We ran LDA on a two-dimensional structure of HfZr$_3$Se$_8$ in P$\bar{3}$m1 (1L) and found that its electron affinity (EA) is 5.4 eV. We ran PBE on Y$_2$ScSb$_3$ in Immm and found that its mean interatomic distance between scandium and its 6 nearest neighbouring atoms is 3.004 Å. When the (001) surface of Mo in Im-3m (15.8 Å film) is calculated with PBE, the surface energy per unit area is 3.2 J/m^2. Measurements on Mo (bcc, Im-3m) find a mean surface energy of 2.2 J/m². When ZrBeSi in P6$_3$/mmc is calculated with PBE, the calculated electronic gap between occupied and empty levels is 0.000 eV.